Calculated properties

1. MgCdHgS<sub>3</sub> (P-4m2): PET-OMAD-S (machine-learned potential) Hill shear modulus 15.95 GPa, Young's modulus (Voigt–Reuss–Hill average) 43.81 GPa, elastic stiffness c11 85.09 GPa, elastic stiffness c12 38.37 GPa, elastic stiffness c13 51.83 GPa, elastic stiffness c33 66.56 GPa
2. La<sub>2</sub>CoNi<sub>5</sub>Cu<sub>4</sub> (Cmmm): PET-OMat-S (machine-learned potential) Hill shear modulus 48.80 GPa, Young's modulus (Voigt–Reuss–Hill average) 128.8 GPa, highest Γ-point phonon frequency of the simulation cell 290.8 1/cm, mixing enthalpy with respect to P6/mmm LaNi<sub>3</sub>Cu<sub>2</sub> and P6/mmm LaCo<sub>3</sub>Cu<sub>2</sub> 13.39 meV/atom, Hill-averaged Poisson ratio 0.320, polycrystalline longitudinal sound velocity 4.717 km/s
3. Zn2Si2Bi3Sb (C2): r2SCAN Hill shear modulus 26.24 GPa, Young's modulus (Voigt–Reuss–Hill average) 66.70 GPa, Hill-averaged Poisson ratio 0.271, polycrystalline longitudinal sound velocity 3.579 km/s, polycrystalline transverse sound velocity 2.005 km/s, θ<sub>D</sub> from the mean sound velocity 214.4 K
4. CdHg<sub>6</sub>Se<sub>5</sub>Te<sub>2</sub> (R3m): N12 Hill shear modulus 14.48 GPa, Young's modulus (Voigt–Reuss–Hill average) 39.03 GPa, elastic stiffness c11 66.81 GPa, elastic stiffness c12 32.82 GPa, elastic stiffness c13 28.40 GPa, elastic stiffness c33 72.68 GPa
5. InGa<sub>4</sub>As<sub>5</sub> (R3m): PBEsol Hill shear modulus 37.73 GPa, Young's modulus (Voigt–Reuss–Hill average) 94.83 GPa, elastic stiffness c11 120.4 GPa, elastic stiffness c12 39.68 GPa, elastic stiffness c13 32.88 GPa, elastic stiffness c33 133.4 GPa
6. Ga5Sb3Se3 (Pmm2): PBEsol Hill shear modulus 18.61 GPa, Young's modulus (Voigt–Reuss–Hill average) 47.30 GPa, Hill-averaged Poisson ratio 0.271, polycrystalline longitudinal sound velocity 3.377 km/s, polycrystalline transverse sound velocity 1.894 km/s, θ<sub>D</sub> from the mean sound velocity 207.5 K
7. V<sub>5</sub>MoSi<sub>2</sub> (P-4m2): PET-MAD-S 1.6 (machine-learned potential) Hill shear modulus 106.0 GPa, Young's modulus (Voigt–Reuss–Hill average) 270.6 GPa, elastic stiffness c11 348.4 GPa, elastic stiffness c12 131.7 GPa, elastic stiffness c13 125.7 GPa, elastic stiffness c33 352.7 GPa
8. Sc3YAl2N6 (P-3m1): PBEsol Hill shear modulus 139.3 GPa, Young's modulus (Voigt–Reuss–Hill average) 343.0 GPa, elastic stiffness c11 405.6 GPa, elastic stiffness c12 128.7 GPa, elastic stiffness c13 97.40 GPa, elastic stiffness c33 458.1 GPa
9. NaLiZrF<sub>6</sub> (P312): PBEsol Hill shear modulus 16.18 GPa, Young's modulus (Voigt–Reuss–Hill average) 41.27 GPa, elastic stiffness c11 62.98 GPa, elastic stiffness c12 27.36 GPa, elastic stiffness c13 18.15 GPa
10. Ga4BAs5 (I-4): PET-MAD-S 1.6 (machine-learned potential) Hill shear modulus 52.69 GPa, Young's modulus (Voigt–Reuss–Hill average) 127.9 GPa, elastic stiffness c11 133.3 GPa, elastic stiffness c12 38.68 GPa, elastic stiffness c13 49.76 GPa, elastic stiffness c33 126.2 GPa
11. CaThIBr<sub>5</sub> (P1): PET-MAD-S 1.6+D3(BJ) (machine-learned potential) Hill shear modulus 8.09 GPa, Young's modulus (Voigt–Reuss–Hill average) 20.23 GPa, highest Γ-point phonon frequency of the simulation cell 213.9 1/cm, mixing enthalpy with respect to C2/m CaThI<sub>6</sub> and C2/m CaThBr<sub>6</sub> -0.989 meV/atom, Hill-averaged Poisson ratio 0.251
12. Si<sub>6</sub>CSn<sub>2</sub>Ge<sub>3</sub> (C2): PET-OMAD-S (machine-learned potential) Hill shear modulus 46.58 GPa, Young's modulus (Voigt–Reuss–Hill average) 117.2 GPa, highest Γ-point phonon frequency of the simulation cell 653.2 1/cm, mixing enthalpy with respect to C2 Si<sub>6</sub>CGe<sub>5</sub> and C2 Si<sub>6</sub>CSn<sub>5</sub> 14.92 meV/atom, Hill-averaged Poisson ratio 0.258, polycrystalline longitudinal sound velocity 5.754 km/s
13. Hf<sub>2</sub>SiN<sub>4</sub> (P-3m1): SevenNet-0 (machine-learned potential) (remark: doubtful: the cell is unstable against strain in DFT) Hill shear modulus 31.16 GPa, Young's modulus (Voigt–Reuss–Hill average) 88.00 GPa, elastic stiffness c11 221.3 GPa, elastic stiffness c12 119.5 GPa, elastic stiffness c13 130.5 GPa, elastic stiffness c33 324.0 GPa
14. TaZrCN (Pmm2): PET-OMat-S (machine-learned potential) Hill shear modulus 144.9 GPa, Young's modulus (Voigt–Reuss–Hill average) 365.9 GPa, Hill-averaged Poisson ratio 0.262, polycrystalline longitudinal sound velocity 6.512 km/s, polycrystalline transverse sound velocity 3.696 km/s, θ<sub>D</sub> from the mean sound velocity 539.5 K
15. Ba<sub>3</sub>Sr<sub>2</sub>N<sub>2</sub>S<sub>2</sub> (Cm): PBEsol Hill shear modulus 16.42 GPa, Young's modulus (Voigt–Reuss–Hill average) 43.63 GPa, highest Γ-point phonon frequency of the simulation cell 347.4 1/cm, mixing enthalpy with respect to C2/m Sr<sub>5</sub>N<sub>2</sub>S<sub>2</sub> and C2/m Ba<sub>5</sub>N<sub>2</sub>S<sub>2</sub> 13.16 meV/atom, Hill-averaged Poisson ratio 0.329, polycrystalline longitudinal sound velocity 3.740 km/s
16. BaN2Ti (P4/nmm): r2SCAN Hill shear modulus 49.51 GPa, Young's modulus (Voigt–Reuss–Hill average) 129.4 GPa, elastic stiffness c11 193.3 GPa, elastic stiffness c12 139.5 GPa, elastic stiffness c13 63.83 GPa
17. Pb<sub>3</sub>S<sub>2</sub>Se (I4/mmm): PBEsol Hill shear modulus 31.70 GPa, Young's modulus (Voigt–Reuss–Hill average) 80.37 GPa, elastic stiffness c11 98.45 GPa, elastic stiffness c12 60.14 GPa, elastic stiffness c13 14.32 GPa
18. CsMgBeF5 (P1): PBEsol Hill shear modulus 7.01 GPa, Young's modulus (Voigt–Reuss–Hill average) 17.80 GPa, Hill-averaged Poisson ratio 0.270, polycrystalline longitudinal sound velocity 2.743 km/s, polycrystalline transverse sound velocity 1.539 km/s
19. Ru<sub>2</sub>CuAl<sub>3</sub> (Cmmm): SevenNet-l3i5 (machine-learned potential) Hill shear modulus 63.46 GPa, Young's modulus (Voigt–Reuss–Hill average) 170.9 GPa, Hill-averaged Poisson ratio 0.346, polycrystalline longitudinal sound velocity 6.149 km/s, polycrystalline transverse sound velocity 2.982 km/s, θ<sub>D</sub> from the mean sound velocity 419.6 K
20. Mg<sub>2</sub>Zn<sub>3</sub>S<sub>4</sub>Se (I-4m2): MACE-MPA-0+D3(BJ) (machine-learned potential) Hill shear modulus 21.86 GPa, Young's modulus (Voigt–Reuss–Hill average) 59.11 GPa, elastic stiffness c11 109.4 GPa, elastic stiffness c12 31.42 GPa, elastic stiffness c13 57.81 GPa, elastic stiffness c33 86.58 GPa
21. Hg<sub>7</sub>Se<sub>6</sub>Te (R3m): Stillinger-Weber (force field) Hill shear modulus 17.45 GPa, Young's modulus (Voigt–Reuss–Hill average) 46.82 GPa, elastic stiffness c11 73.56 GPa, elastic stiffness c12 37.54 GPa, elastic stiffness c13 35.63 GPa, elastic stiffness c33 79.12 GPa
22. Au<sub>3</sub>TaSeTe<sub>3</sub> (R3m): MACE-MPA-0 (machine-learned potential) Hill shear modulus 11.44 GPa, Young's modulus (Voigt–Reuss–Hill average) 29.86 GPa, elastic stiffness c11 42.13 GPa, elastic stiffness c12 19.59 GPa, elastic stiffness c13 16.17 GPa, elastic stiffness c33 41.31 GPa
23. Cd<sub>2</sub>Hg<sub>2</sub>SeTe<sub>3</sub> (R3m): PBEsol Hill shear modulus 13.80 GPa, Young's modulus (Voigt–Reuss–Hill average) 37.42 GPa, elastic stiffness c11 65.86 GPa, elastic stiffness c12 33.98 GPa, elastic stiffness c13 29.90 GPa, elastic stiffness c33 70.34 GPa
24. YAgTiS<sub>4</sub> (Imma): PBEsol Hill shear modulus 24.82 GPa, Young's modulus (Voigt–Reuss–Hill average) 66.95 GPa, Hill-averaged Poisson ratio 0.349, polycrystalline longitudinal sound velocity 5.062 km/s, polycrystalline transverse sound velocity 2.440 km/s, θ<sub>D</sub> from the mean sound velocity 295.0 K
25. InGaAl2Sb4 (Cm): PET-OMAD-S (machine-learned potential) Hill shear modulus 25.49 GPa, Young's modulus (Voigt–Reuss–Hill average) 65.03 GPa, highest Γ-point phonon frequency of the simulation cell 310.0 1/cm, Hill-averaged Poisson ratio 0.276, Vickers hardness (empirical model) 3.849 GPa, polycrystalline longitudinal sound velocity 4.064 km/s
26. PbLaAuSeTe<sub>2</sub> (Cmcm): PET-OMAD-S (machine-learned potential) Hill shear modulus 19.45 GPa, Young's modulus (Voigt–Reuss–Hill average) 51.25 GPa, Hill-averaged Poisson ratio 0.317, polycrystalline longitudinal sound velocity 2.914 km/s, polycrystalline transverse sound velocity 1.508 km/s, θ<sub>D</sub> from the mean sound velocity 164.8 K
27. SmIr<sub>2</sub>Sn<sub>2</sub> (I4/mmm): MACE-MPA-0 (machine-learned potential) Hill shear modulus 34.36 GPa, Young's modulus (Voigt–Reuss–Hill average) 94.17 GPa, elastic stiffness c11 140.2 GPa, elastic stiffness c12 96.54 GPa, elastic stiffness c13 111.3 GPa, elastic stiffness c33 197.7 GPa
28. Pt<sub>4</sub>S<sub>7</sub>Te (R3m): LDA Hill shear modulus 26.13 GPa, Young's modulus (Voigt–Reuss–Hill average) 68.22 GPa, elastic stiffness c11 91.55 GPa, elastic stiffness c12 37.72 GPa, elastic stiffness c13 39.63 GPa
29. CuGa3P2Te2 (P-4m2): SG4 Hill shear modulus 34.39 GPa, Young's modulus (Voigt–Reuss–Hill average) 88.64 GPa, elastic stiffness c11 123.9 GPa, elastic stiffness c12 31.57 GPa, elastic stiffness c13 53.93 GPa
30. In<sub>3</sub>AlSb<sub>4</sub> (I-42m): PET-OMAD-S (machine-learned potential) Hill shear modulus 21.93 GPa, Young's modulus (Voigt–Reuss–Hill average) 56.23 GPa, elastic stiffness c11 61.98 GPa, elastic stiffness c12 33.14 GPa, elastic stiffness c13 33.32 GPa, elastic stiffness c33 63.28 GPa
31. AuIn3Sb2Te2 (P-4m2): optB88-vdW Hill shear modulus 14.09 GPa, Young's modulus (Voigt–Reuss–Hill average) 37.73 GPa, elastic stiffness c11 60.56 GPa, elastic stiffness c12 23.13 GPa, elastic stiffness c13 33.16 GPa, elastic stiffness c33 51.49 GPa
32. MgCd<sub>3</sub>S<sub>2</sub>Te<sub>2</sub> (Amm2): PET-MAD-S 1.6 (machine-learned potential) Hill shear modulus 15.29 GPa, Young's modulus (Voigt–Reuss–Hill average) 41.34 GPa, highest Γ-point phonon frequency of the simulation cell 308.0 1/cm, Hill-averaged Poisson ratio 0.352, polycrystalline longitudinal sound velocity 3.732 km/s, polycrystalline transverse sound velocity 1.785 km/s